DFT results

compound & space group & method & remark & E_f [eV atom⁻¹] \\
\hline
WRuIrPt & Pmm2 & PBE & - & -0.2 \\
W-Mo compound W4Mo3 & I4mm & MACE-MPA-0 (machine-learned potential) & - & 0.4 \\
Fe-Ni compound Fe2Ni & Fm-3m & RPBE & - & 0.5 \\
Mg2PBr & P-6m2 & LDA & - & -0.9 \\
hafnium niobium nitride HfNb5N6 & C2/m & LDA & - & -1.6 \\
Eu-Cu-Zn compound EuCu12Zn & Fm-3c & PBE+U & - & 0.0 \\
pyrite-type osmium ditelluride & - & LAK & - & -0.1 \\
Pt3Zn3SnSb & Pmm2 & SevenNet-l3i5 (machine-learned potential) & - & -0.3 \\
Al3P2As & P3m1 & PBEsol & - & -0.5 \\
ordered Sr0.5Ba0.5PbS3 & I-42m & PBEsol & - & -0.9 \\
Mg7ZnSe6Te2 & Amm2 & PBEsol & - & -1.0 \\
PrSc3B4O12 & R32 & MACE-MPA-0+D3(BJ) (machine-learned potential) & - & -3.2 \\
ordered Hf0.375Zr0.125Ti0.5Si & Pm & PET-OMat-S (machine-learned potential) & - & -0.8 \\
ordered Ir2Ge0.5Si0.5 & P-6m2 & PBEsol & doubtful: it includes the strain energy of another functional's geometry & -0.2 \\
NiAl2 & P-3m1 & PBE & - & -0.3 \\
lead cadmium selenide PbCdSe2 & R3m & PET-MAD-S 1.6 (machine-learned potential) & - & -0.6 \\